Calculated properties

PET-OMat-S (machine-learned potential) predicts that WGeSi (C2/c) (remark: without LO-TO splitting) has a top zone-centre optical mode of 355 cm^-1. DFT-PBEsol predicts that In3Al2N4As (R3m) (-3% biaxial strain in the (10-10) plane) (remark: without LO-TO splitting) has a top zone-centre optical mode of 753 cm^-1. DFT-PBEsol predicts that ZrVRu2 (P4/mmm) (remark: without LO-TO splitting) has a top zone-centre optical mode of 260 cm^-1. DFT-PBEsol gives NiPtCuAl (Pmmm) (remark: without LO-TO splitting) a top zone-centre optical mode of 304 cm^-1. DFT-HSE06 gives In5Sn (Cmmm) (remark: without LO-TO splitting) a top zone-centre optical mode of 107 cm^-1. DFT-PBEsol predicts that K3LaBr6 (C2/m) (remark: without LO-TO splitting) has a top zone-centre optical mode of 166 cm^-1. DFT-PBEsol predicts that LiHfNO (Pmmn) (remark: without LO-TO splitting) has a top zone-centre optical mode of 627 cm^-1. SevenNet-0 (machine-learned potential) predicts that TaRhPtPd (I-4m2) (remark: without LO-TO splitting) has a top zone-centre optical mode of 164 cm^-1.